DFT results

compound  symmetry  method  energy separation between spin-up and spin-down conduction band minima from single-shot GW on r2SCAN with SOC [eV]  r2SCAN+G0W0 band gap with SOC [eV]  r2SCAN+G0W0+SOC separation between the conduction band edge and the lowest unoccupied d state [eV]
Li2CrVO4  No. 166  spin-polarised G0W0@r2SCAN (with PBEsol+U's spin-orbit coupling added)  0.00  1.35  0.00